Calculated properties

crystal; space group; case; expt.; method; calculated energy gap [eV]
cubic ZnS; -; -2.4% equibiaxial strain in (001); unstrained ZnS (zinc blende, F-43m): band gap 3.68 eV (direct, bulk); DFT (PBE); 2.03
tetragonal CoWSi2; P4/mmm, #123; -; -; DFT-LDA; 0.00
rhombohedral ScSbSeTe2; R3m, #160; -2% equibiaxial strain in (0001); -; r2SCAN+rVV10; 0.00
BeSc2P2S; P-6m2; -; -; GW (G0W0@PBE); 1.34